Crystal & Case & Theory & Remark & Result \\
\hline
In-Ga-O in the amorphous phase (In:Ga at. ratio 1:5) & O atom (bonded to 1 In and 2 Ga; 2.99 Å from the defect) at an O vacancy holding one H (charge +1; as H on metal; the missing O was bonded to 3 Ga; nearest metals Ga at 1.9 Å, Ga at 2.2 Å, Ga at 2.5 Å, Ga at 3.4 Å and Ga at 3.4 Å) & DFT (r2SCAN) & not checked against measurements; a learned potential made the glass; includes a lasting rearrangement of the glass; without the cell's charged background, about 0.2 eV higher per unit of positive charge; with the core hole its sign may differ & O 1s BE shift (initial state only) vs. mean O BE of the defect-free film -0.18 eV; defect-induced initial-state shift in the O 1s binding energy of the same atom 0.53 eV \\
hydroxylated monoclinic HfO2(001) surface (7.6 bridging OH/nm²) & surface Hf atom (bonded to 6 O, and to F of the adsorbate; 1.0 Å below the adsorbate-free surface's top heavy atom; Hf-O 2.06 to 2.27 Å, Hf-adsorbate F 1.99 Å; one of 2 alike) beside reacted NF3 (split into NO (with O from the slab, on O) and 3 × F (on Hf)), areal coverage of 0.95 per square nanometer & r2SCAN ΔSCF on r2SCAN+rVV10 geometries & its lab check passed, but had no case like this; other products may be lower; less sure for a transition metal in a compound & XPS chemical shift of Hf 4f7/2 from the substrate component 0.49 eV; initial-state contribution to the Hf 4f7/2 core-level shift relative to the substrate peak 0.21 eV; final-state term of ΔEB(Hf 4f7/2) relative to the substrate peak 0.28 eV \\
diamond (carbon) & substitutional vanadium, defect charge -1, spin quantum number 1, point symmetry close to -43m (Td) & PBEsol on HSE06 geometries & - & total carbon spin population 0.47 electrons; total vanadium spin population 1.53 electrons \\
bare TiN (100) substrate & surface N atom (bonded to 5 Ti, and to Si of the adsorbate; 0.1 Å above the adsorbate-free surface's top heavy atom) beside intact adsorbed SiF2, areal coverage of 0.86 per square nanometer & r2SCAN on r2SCAN+rVV10 geometries & - & Q_Bader of N (ground state) -2.05 e; Bader charge of N with the core hole (hole charge included) -1.65 e \\